Computed values

According to r2SCAN+rVV10, the etch step (*CH2)(*O)2SiF + H2O(g) → (*CH2)(*O)SiF(OH) + *OH (H2O breaking the Si-O back bond; CH2 in place of one of the site's O neighbours) on hydroxylated (101) face of α-cristobalite (SiO₂) bearing 4.9 Q³ silanols per nm² (1.63 nm² cell) (remark: charges from the smooth valence density) has a QTAIM charge of the reacting Si atom in the transition state of 3.12 e and a QTAIM charge of the reacting H atom in the transition state of 0.68 e.